DFT results

* low-density non-crystalline InGaZnO4 (mass density 5.24 g/cm³), In atom (bonded to 5 O; 2.89 Å from the defect) at an O vacancy holding two H (charge +2; as one H on metal and a hydroxyl; the missing O was bonded to 2 Ga and 1 Zn; nearest metals Ga at 1.9 Å, Ga at 1.9 Å, Zn at 2.6 Å, In at 3.6 Å and Ga at 3.8 Å): DFT-r2SCAN (remark: not checked against measurements; a learned potential made the glass; without the cell's charged background, about 0.2 eV higher per unit of positive charge; with the core hole its sign may differ) initial-state contribution to the In 1s binding energy shift from the average over In atoms in the defect-free film 0.37 eV, In 1s BE shift (initial state only, same atom, defective minus pristine) 0.48 eV